orthorhombic lead zirconate, O-site As, Wyckoff position 4e, coordinated by 2 Zr and 2 Pb at an average distance of 2.33 Å by r2SCAN meta-GGA (remark: this charge state isn't settled) -> distance from the As atom to its nearest neighbour, O (charge +7) 1.77 Å, displacement of the As atom from the lattice site (charge +7) 1.75 Å, distance from the As atom to its nearest neighbour, O (charge +5) 1.74 Å, displacement of the As atom from the lattice site (charge +5) 1.58 Å, distance from the As atom to its nearest neighbour, O (charge +4) 1.79 Å, displacement of the As atom from the lattice site (charge +4) 1.99 Å